* NaLiZnSe2 (C2/m), (010) surface, 8.1 Å film: HISS ionization potential (IP) 5.71 eV
* ordered ReS0.5Se1.5 (P-1), two-dimensional structure, 1 layer: rVV10 ionization potential (IP) 5.43 eV
* Pb3CdS2Se2 (R-3m), (11-20)-oriented surface, 4.2 Å film: HISS+SOC ionization potential (IP) 5.75 eV
* AlBAs2 (R3m), (11-20) surface, 7.3 Å film: HISS ionization potential (IP) 5.89 eV
* Pb2HgS3 (C2/m), (1 0 0)-oriented surface, 6.0 Å film: HISS+SOC ionization potential (IP) 5.13 eV
* Al2PAs (I-42d), (110) surface, 7.9 Å film: r2SCAN+D3(BJ)-ATM ionization potential (IP) 5.84 eV
* LuAlO3 (Pnma), (0 0 1)-oriented surface, 7.6 Å film: PBEsol ionization potential (IP) 6.20 eV
* ordered In0.8Al0.2P0.4Sb0.6 (Cm), (0 1 0)-oriented surface, 4.4 Å film: PBEsol ionization potential (IP) 5.10 eV
* ordered CdSe0.5Te0.5 (P4/nmm), (1 0 0)-oriented surface, 8.3 Å film: sX-LDA (remark: doubtful: this k-mesh is coarse for a metal) ionization potential (IP) 5.43 eV
* TlCl2Br (Cm), two-dimensional structure, 2 layers: HSE06+D3 (remark: doubtful) ionization potential (IP) 8.10 eV
* BeTlCl3 (C2/m), (0 0 1)-oriented surface, 10.5 Å film: PBEsol ionization potential (IP) 6.91 eV
* Cs3GaF6 (R-3), (11-20)-oriented surface, 10.1 Å film: r2SCAN (remark: doubtful: the cells may differ in a second way, such as a distortion that only some of them made, so their differences needn't come from the stated change) ionization potential (IP) 7.58 eV